DFT results

HF-modified H-Si(111) (originally one H on each top Si, 0.9 HF/nm² added), recoil ejection of F from the surface, momentum imparted along the outward normal to the topmost atom, F, held to the surface by 1 F-Si bond, 1.15 nm² surface cell at 0 K / r²SCAN molecular dynamics (remark: not checked against measurements) / est. post-escape outward K.E. of F (recoil energy 6.616 eV) 0.11 eV / est. post-escape outward K.E. of F (recoil energy 8.462 eV) 2.24 eV
α-quartz SiO2(0001) with 9.7 F per nm², recoil ejection of F from the surface, momentum imparted along the outward normal to the topmost atom, F, held to the surface by 1 F-Si bond, 1.44 nm² surface cell at 0 K / r²SCAN molecular dynamics (remark: not checked against measurements) / est. post-escape outward K.E. of F (recoil energy 8.681 eV) 0.21 eV / est. post-escape outward K.E. of F (recoil energy 10.11 eV) 2.03 eV